DFT results

* Zn4Cd4SSe7 (Pm, #6), point defect Tl_Cd (site 4 of 4), 1/8 substitution: PET-OMat-S (machine-learned potential) substitution energy E_sub 1.27 eV
* Cu7Ag (I4/mmm, #139): DFT-r2SCAN calculated band gap E_g 0.00 eV
* Sc3GeS2 (P-3m1), (11-20) surface, 5.6 Å film: DFT-PBEsol γ_surf 1.38 J/m2
* TiHfN2Se (C2/m, #12): DFT-r2SCAN average volume per atom 14.0 Å³/atom
* AlTlAg2S4 (I-4, #82), point defect Ge_Al, 1/4 substitution: DFT-HSE06 (remark: doubtful: it includes the strain energy of another functional's geometry) substitution energy E_sub 3.01 eV
* IrRuZrSc (F-43m, #216), (110) face, 11.4 Å slab: DFT-r2SCAN calculated band gap E_g 0.00 eV
* Sn6Cu3Co (P2_1/c, #14), (001) face, 4.6 Å slab: DFT-HSE06 (remark: doubtful: it includes the strain energy of another functional's geometry) γ_surf 0.73 J/m2
* AuCo2Zr2 (P4/mbm, #127), (100) face, 3.4 Å slab: DFT-PBEsol WF 3.77 eV
* Bi2SSe2 (R3m, #160), two-dimensional structure, number of layers: 2: DFT (LDA) conduction-band effective mass 0.11 mₑ
* Al8Au2Cu2Ca (C2/m, #12): DFT-r2SCAN heat of formation -0.33 eV atom⁻¹
* Ga2Zr2Hf (P4/mbm, #127), (100) face, 7.2 Å slab: r2SCAN+SOC WF 3.78 eV
* NiZnAl4 (I41/amd), (110) surface, 8.2 Å film: DFT (LDA) WF 4.53 eV
* KRb3Te2Br8I4 (Pm): DFT-HSE06 energy of mixing ΔE_mix (reference states: K2TeBr4I2 and Rb2TeBr4I2, both in space group C2/m) 0.761 meV/atom
* NiRhSrSb2 (P4/nmm, #129), (100) face, 8.9 Å slab: DFT-r2SCAN γ_surf 0.76 J/m2
* PtIrSi4 (Fddd, #70): DFT-r2SCAN N(E) within ~0.4 eV of E_F 0.195 states/eV per atom
* NiRu2Ba3O9 (P-3m1, #164): PBEsol+DMFT (remark: not the ground state) long-time d-shell moment in the paramagnet (maximum over sites) 2.287 μB, largest instantaneous d-electron local moment 2.622 μB
* NiZrGeAs (P4/nmm): DFT-r2SCAN average volume per atom 16.1 Å³/atom
* IrLi2Si3 (P6_3/mmc, #194), (10-10) face, 12.9 Å slab: r2SCAN+SOC N(E) within ~0.2 eV of E_F 0.254 states/eV per atom
* AlPd2Sr (R-3m, #166), point defect Ca_Sr, 1/8 substitution: HISS N(E) within ~0.4 eV of E_F 0.362 states/eV per atom
* Nb3Ti4C3N4 (I4mm, #107), point defect P_N (next to 1 Nb and 5 Ti), 25% P doping: DFT-PBEsol (remark: doubtful: the average over energy may be far from the value at the Fermi level itself, and can even change the other way) N(E) within ~0.4 eV of E_F 0.410 states/eV per atom
* Ta5Ru6Pt (Immm), (001) surface, 12.7 Å film: HSE12s WF 4.73 eV
* SnPb4S4Te (R3m, #160), (11-20) face, 6.3 Å slab: DFT-r2SCAN (remark: doubtful: the cells may differ in a second way, such as a distortion that only some of them made, so their differences needn't come from the stated change) γ_surf 0.44 J/m2
* GaCu4P10 (R3m, #160), point defect v_Cu^{0} (4-fold site), 30-atom supercell: DFT-PBEsol N(E) within ~0.4 eV of E_F 0.410 states/eV per atom
* PbCuY (P6_3mc, #186): DFT-PBEsol average volume per atom 21.7 Å³/atom